Calculated properties

formula, case, method, remark, ¹¹⁵In C_Q [MHz], quadrupolar asymmetry parameter η_Q
low-density amorphous InGaZnO₄ (5.24 g/cm³), "In atom (with a share of the trapped electrons; neighbours O at 2.15, 2.29, 2.31 and 2.54 Å; nearest metal In at 2.86 Å; 3.44 Å from the defect) at interstitial H (charge -1; as a hydroxyl; nearest metals In at 2.6 Å, Zn at 2.6 Å, Ga at 3.0 Å, Ga at 3.0 Å and Ga at 3.1 Å)", LAK on r2SCAN geometries, "such values missed their lab check, which had only other elements; a learned potential made the glass; metals trap two of the electrons, and in HSE06 such forms are almost never as stable as charge +1", -391, 0.74